Computed values

AsO2 (Pnma), sheet, 2 layers by HSEsol → computed lowest direct bandgap 5.312 eV
ordered Ti2CGe0.5Sn0.5 (P-6m2), zinc substituting for tin, 1-in-4 replacement by DFT-r2SCAN → electronic density of states near the Fermi level (within about 0.4 eV) 0.388 states/eV per atom
scandium hafnium nitride ScHfN2 (R-3m), (11-20) slab, film 6.3 angstroms in thickness by HSE12s (remark: doubtful) → electronic density of states near the Fermi level (within about 0.2 eV) 0.567 states/eV per atom
Ge4 Sn2 Te7 (R-3m) by r2SCAN+rVV10 → electronic density of states near the Fermi level (within about 0.4 eV) 0.404 states/eV per atom
palladium silicide(1 0 0) slab (P4/nmm), film 5.6 angstroms in thickness by DFT-r2SCAN → specific surface energy 1.42 J m-2
Fe-Co-Ni compound Fe2CoNi3 (P-3m1) by DFT (LDA) → computed band gap 0.00 eV
As1 Sb1 Sn1 Zn1(0 1 0) slab (Cc), film 8.6 angstroms in thickness by PET-OMAD-S (machine-learned potential) → specific surface energy 0.53 J m-2
RhNi3 (Pm-3m), (111) surface, 4.1 Å film by DFT-HSE06 (remark: doubtful) → vacuum work function 4.35 eV
titanium zinc antimonide Ti8ZnSb2 (P-1) by HSE12s → electronic density of states near the Fermi level (within about 0.4 eV) 0.746 states/eV per atom
Ti-Pd-Ni-Al compound TiPdNiAl (F-43m), (1 1 0) slab, film 6.4 angstroms in thickness by vdW-DF-cx → vacuum work function 3.99 eV
La-Zn-Ga compound LaZnGa3 (I4mm), lithium substituting for gallium (5-fold site), 1-in-15 replacement by DFT-r2SCAN → energy of substitution 0.54 eV
Zn7S3Te4 (Imm2), neutral S vacancy (site 1 of 2), 28-atom cell, from the pure elements by DFT-r2SCAN → energy of formation 3.86 eV
Bi1 F1 O3 S1(0 0 1) slab (P21/m), film 12.9 angstroms in thickness by HSEsol+SOC → IP 7.25 eV
ordered CdS0.5Se0.5 (I-42d), neutral interstitial helium, 40-atom host supercell by DFT-HSE06 → largest displacement of a host atom 0.078 Å
Ca-Mg-La compound CaMgLa2 (P4/mmm), zirconium substituting for calcium, 1-in-8 replacement by DFT-HSE06 → electronic density of states near the Fermi level (within about 0.4 eV) 0.929 states/eV per atom
Ti3RhPt2, (110) film, about 8 Å thick ({110} on the underlying tetragonal axes), with Ni for the outermost Pt by DFT-HSE06 → vacuum work function 4.05 eV